Computed values

C14 Laves phase ScRe₂
functional: DFT (PBE)
bulk modulus: 225 GPa

NbXeBr5 (space group P-1)
functional: r2SCAN+rVV10
bulk modulus: 9 GPa

rock-salt cesium fluoride
functional: DFT (r2SCAN)
bulk modulus: 26 GPa
experiment: bulk modulus 23.5 GPa (NaCl structure, 298 K, adiabatic)

V₆SeS₁₁ (space group Pm)
functional: r2SCAN+rVV10
bulk modulus: 42 GPa

calcium samarium aluminum oxide (CaSmAlO₄) (space group I4mm)
functional: r2SCAN+rVV10
bulk modulus: 183 GPa

RbAlF4 (space group P4/mbm)
functional: DFT (r2SCAN)
bulk modulus: 52 GPa

intermetallic ZrTaNi (space group Pnma)
functional: DFT (r2SCAN)
bulk modulus: 164 GPa

intermetallic BaHg₂Bi₂ (space group P3̄m1)
functional: DFT (r2SCAN)
bulk modulus: 33 GPa

MgNiSi2 (space group Cmcm)
functional: DFT (r2SCAN)
bulk modulus: 110 GPa

strontium calcium ruthenium arsenide (SrCaRu₄As₄) (space group C2/m)
functional: DFT (r2SCAN)
bulk modulus: 82 GPa

barium tin oxide (Ba₃SnO) (space group I4/mcm)
functional: DFT (r2SCAN)
bulk modulus: 40 GPa

manganese aluminum carbide (Mn₃AlC) (space group Pm3̄m)
functional: DFT (r2SCAN)
bulk modulus: 118 GPa

Sb₃O₄Cl (space group P2/c)
functional: r2SCAN+rVV10
bulk modulus: 43 GPa

ThTiF8 (space group Pm)
functional: r2SCAN+rVV10
bulk modulus: 31 GPa

T2-MgAl₂C₂ (space group P3̄m1)
functional: DFT (r2SCAN)
bulk modulus: 144 GPa

TaFeP (space group F-43m)
functional: DFT (r2SCAN)
bulk modulus: 234 GPa

lutetium gold silicide (LuAuSi) (space group P6̄m2)
functional: DFT (r2SCAN)
bulk modulus: 91 GPa

rubidium dihydrogen phosphate (RbH₂PO₄) (space group P2₁/c)
functional: DFT (r2SCAN)
bulk modulus: 101 GPa

ordered BeI₁.₅Br₀.₅ (space group P222₁)
functional: r2SCAN+rVV10
bulk modulus: 17 GPa

PbU2O4Br4 (space group C2/m)
functional: r2SCAN+rVV10
bulk modulus: 34 GPa

TlC₄Br (space group Immm)
functional: r2SCAN+rVV10
bulk modulus: 70 GPa

Ti5B4S3 (space group P-6m2)
functional: DFT (PBE)
bulk modulus: 188 GPa

Sr4Be3Si3F2 (space group R3m)
functional: DFT (r2SCAN)
bulk modulus: 62 GPa

NbReO₂(PO₄)₂ (space group P1̄)
functional: DFT (r2SCAN)
bulk modulus: 81 GPa

ThSeS (space group P6̄2m)
functional: r2SCAN+rVV10
bulk modulus: 104 GPa

cesium uranate (Cs₂UO₄) (space group I4/mmm)
functional: DFT (r2SCAN)
bulk modulus: 47 GPa

praseodymium platinum boride (PrPt₃B) (space group P4mm)
functional: DFT (PBE)
bulk modulus: 169 GPa

sodium iridium germanide (NaIrGe₄) (space group I4/mcm)
functional: DFT (r2SCAN)
bulk modulus: 45 GPa

hafnium molybdenum arsenide (Hf₄MoAs₃) (space group I4/mcm)
functional: DFT (r2SCAN)
bulk modulus: 161 GPa

silver telluride (Ag₁₇Te₂) (space group P1̄)
functional: r2SCAN+rVV10
bulk modulus: 83 GPa

ZrIrP (space group Pnma)
functional: DFT (PBE)
bulk modulus: 219 GPa

rock-salt InP (space group Fm-3m)
functional: DFT (r2SCAN)
bulk modulus: 85 GPa
experiment: bulk modulus 130 GPa (NaCl, high-pressure phase, extrapolated to zero pressure, ADXD)